Calculated properties

trigonal ordered W0.5Mo0.5S1.75Se0.25 (space group P3m1), P = 2 GPa | r2SCAN+D3(BJ) | volume per atom 18 Å3/atom
B20 RuGe (space group P2_13) | LDA (remark: without LO-TO splitting) | top zone-centre optical mode 306 cm^-1
rhombohedral AuAlAsCl (space group R3m) | GGA-PBE | lowest optical phonon frequency at Γ (imaginary shown as negative) -45.91 cm^-1
monoclinic ordered MoS1.5Se0.5 (space group P2_1/m), (001)-plane biaxial strain: -1.2% | PET-OMat-S+D3(BJ) (machine-learned potential) | volume per atom 18 Å3/atom
Sm3Fe13B2 (space group P6/mmm) | GGA-PBE | volume per atom 14 Å3/atom
hexagonal FeGe (space group P6/mmm), no spin | GGA-PBEsol | length of lattice vector a 4.928 Å | lattice constant c 3.867 Å | ρ_calc 7.868 g/cc | mean nearest-neighbour distance 2.411 Å [measured: FeGe (hexagonal B35 (CoSn type), P6/mmm): a = 5.002, c = 4.055 Å]
orthorhombic ordered Ga0.5Al0.5N (space group Pmn2_1) | PBE0@PBE | calculated direct band gap 4.693 eV
tetragonal ordered CoS0.5Se0.5 (space group P4mm) | rev-vdW-DF2 | enthalpy of formation -0.4 eV atom⁻¹
ThO2 (space group Fm-3m), -2% biaxial strain in the (001) plane | r²SCAN | static relative permittivity 19 [measured: unstrained ThO2 (Fm-3m): static permittivity 18.6 (bulk material)]
orthorhombic Na2GeO3 (sodium germanate) (space group Cmc2_1), constrained to the Na2SiO3 lattice | GGA-PBEsol | lowest optical phonon frequency at Γ (imaginary shown as negative) 127.5 cm^-1 | ε∞ (isotropic average) 2.760 | static refractive index n(0) averaged over directions 1.661 [measured: unstrained Na2GeO3 (orthorhombic, Cmc21): refractive index 1.59 (at 589 nm)]
orthorhombic TiW (space group Cmmm) | GGA-PBEsol | DOS near EF (about ±0.2 eV) 1.357 states/eV per atom | ⟨vF⟩ 4.163 10⁵ m/s
anatase (titanium dioxide), P = 2 GPa | GGA-PBEsol | static relative permittivity 46 [measured: TiO2 (anatase, I41/amd) at ambient pressure: static permittivity 31 (average over directions)]
trigonal PdTe2 (palladium ditelluride) (space group P-3m1), P = 1.5 GPa | GGA-PBEsol (remark: without LO-TO splitting) | top zone-centre optical mode 188 cm^-1
w-boron nitride, +3% (0001) biaxial strain, out-of-plane dimension fixed | GGA-PBE | lowest optical phonon frequency at Γ (imaginary shown as negative) 469.2 cm^-1 | ε∞ (isotropic average) 4.613 [measured: unstrained BN (cubic): electronic permittivity 4.5 (polycrystal, 298 K, hot-pressed compact of crystallites, infrared reflectivity oscillator analysis)]
GaAs (gallium arsenide), constrained to the GaP lattice | HSE | calculated VBM–CBM gap 1.9 eV [measured: unstrained GaAs (F-43m): band gap 1.4 eV (300 K)]
trigonal Sn4CuAu3 (space group P-3m1) | GGA-PBE | volume per atom 23 Å3/atom
GeSi3O8 (space group C2/m) | LDA | electron band mass 0.51 m_0
RuNiBi2 (space group P-3m1), +1.6% biaxial strain in the (0001) plane | GGA-PBE | length of lattice vector a 4.226 Å | lattice constant c 5.422 Å | ρ_calc 11.44 g/cc | mean nearest-neighbour distance 2.749 Å | minimum distance from Ru to its nearest neighbors 2.711 Å | largest Ru–ligand distance in the first coordination shell 2.797 Å
cubic Laves phase SrIr2, under uniaxial strain of -1.2% in the [111] direction | GGA-PBE | energy difference ΔE with respect to the unstrained lattice 1.448 meV atom⁻¹ | σ (uniaxial, tension positive) -1.968 GPa
rhombohedral InSb3S6 (space group R3m) | vdW-DF-C09 | enthalpy of formation -0.5 eV atom⁻¹
tetragonal ordered K0.5Li0.5HO (space group P-4m2) | GW (G0W0@PBE) | calculated direct band gap 6.013 eV
tetragonal PbGeSi14 (space group P-42m) | PET-OMAD-S (machine-learned potential) | enthalpy of formation 0.1 eV atom⁻¹
Co4NiSi10 (space group R-3m), +1.5% shear strain between [1-100] and [0001] | LDA | DOS near EF (about ±0.4 eV) 0.299 states/eV per atom
Si3CGe2 (space group Cm), -1% biaxial strain in the (010) plane | r²SCAN | DOS near EF (about ±0.4 eV) 0.112 states/eV per atom